At the r2SCAN meta-GGA level, MgAl30O45 (space group R3) shows an E_form of -3.24 eV/atom.

At the HSE06+D3 level, K4CsSbTe (space group No. 123) shows a volume of 39.3 Å³ per atom.

At the r2SCAN meta-GGA level, GaMg2PN4 (space group No. 31) shows a modulus of rigidity of 90 GPa and an elastic modulus of 231 GPa.

According to r2SCAN meta-GGA, Co3FeY2Ce2Si4 (space group No. 35) has a density of 6.11 g/cm^3, an E_compound − E_competing phases of 33 meV/atom, an atomization energy per atom of 5.10 eV/atom and a density of states at the Fermi level of 0.83 per eV per atom.

At the r2SCAN meta-GGA level, a Ga3Mn(112) slab (space group No. 136) shows an E_surf of 0.92 J/m².

According to r2SCAN+U, scaled to measurement, HfGaLaCaO6 (space group No. 7) has a r2SCAN+U-derived photon energy of Mn(II) emission of 2.13 eV.

At the r2SCAN+rVV10 level, Al2NiTe4 (space group No. 166) shows a total magnetic moment per atom of 0.00 Bohr magnetons per atom.

According to HSE06 hybrid DFT, Bi2Ba3O8 (space group No. 166) has a computed bandgap of 2.93 eV.

According to r2SCAN meta-GGA, double perovskite YBa2SbO6 (space group No. 225) has a modulus of rigidity of 86 GPa and an elastic modulus of 216 GPa.

At the r2SCAN meta-GGA level, a HgAuMn(112) slab (space group No. 129) shows an E_surf of 0.89 J/m².

According to r2SCAN meta-GGA, Nb8Al7GdO32 (space group No. 6) has a density of 4.54 g/cm^3, an E_compound − E_competing phases of 52 meV/atom and an atomization energy per atom of 6.65 eV/atom.

At the HSE06 hybrid DFT level, TlIn2F7 (space group Immm) shows a computed bandgap of 5.05 eV.

At the DFT-LDA level, cadmium indate (space group No. 62) shows a K0 of 163 GPa.

According to HSE06 hybrid DFT, OsHfBi12Y2O24 (space group No. 148) has a computed bandgap of 1.72 eV.

At the r2SCAN+U level, Al2Mo2O12As (space group No. 15) (remark: the magnetic order is undecided) shows a total magnetic moment per atom of 0.06 Bohr magnetons per atom.

According to r2SCAN meta-GGA, Hg2Pd5Y (space group No. 139) has a computed bandgap of 0.00 eV.

According to r2SCAN meta-GGA, Y2FeOs3Si4 (space group P-4m2) has a volume of 16.4 Å³ per atom.

According to r2SCAN meta-GGA, the neutral V_{N} defect in Ti8CN2 (space group No. 12) has a change in total cell magnetization due to one vacancy of 0.00 μB.

At the r2SCAN meta-GGA level, Ca4SrO5 (space group No. 87) shows a modulus of rigidity of 75 GPa and an elastic modulus of 184 GPa.

According to r2SCAN+rVV10, Hf15CsN18 (space group No. 189) has a volume of 14.2 Å³ per atom.

At the G0W0 with spin-orbit coupling level, GeSi7C8 (space group No. 156) shows a computed bandgap of 3.52 eV.

At the r2SCAN meta-GGA level, Al2CoMo3Ti2 (space group No. 12) shows a density of 6.89 g/cm^3, an atomization energy per atom of 4.90 eV/atom and a density of states at the Fermi level of 0.641 per eV per atom.

At the r2SCAN+U+rVV10 level, a NiBF5(110) slab (space group No. 15) shows an E_surf of 0.37 J/m².

According to r2SCAN meta-GGA, Sn4Fe3 (space group No. 12) has an E_form of 0.12 eV/atom.

According to r2SCAN meta-GGA, BeRuDyB (space group No. 19) has a modulus of rigidity of 94 GPa and an elastic modulus of 235 GPa.

According to r2SCAN+rVV10, Ca3BaTe2Se2 (space group No. 129) has a total magnetic moment per atom of 0.00 Bohr magnetons per atom.

According to r2SCAN meta-GGA, Co2Si-type dinickel germanide has an E_form of -0.26 eV/atom. As measured, it has a formation enthalpy of -110.1 kJ/mol.

According to r2SCAN meta-GGA, the (010) surface of NdErNi (space group Cmcm) (no spin) has a work function φ of 2.51 eV.

At the r2SCAN meta-GGA level, Cu3Au-type Mn3Sb shows a computed bandgap of 0.00 eV.

According to r2SCAN+rVV10, Bi7Y8Te9 (space group No. 35) has a K0 of 64 GPa.

According to r2SCAN meta-GGA, Cu4Se3 (space group No. 176) has a K0 of 43 GPa.

According to r2SCAN+rVV10, HfCa3P2Se2 (space group No. 65) has a modulus of rigidity of 50 GPa and an elastic modulus of 122 GPa.